We ran RPA@r2SCAN on KNaLiAlH6 (space group F-43m) (remark: doubtful: the cell and its end members may not have kept one structure) and found that its energy of mixing from K2LiAlH6 and Na2LiAlH6 in the Fm-3m structure is 10.68 meV/atom.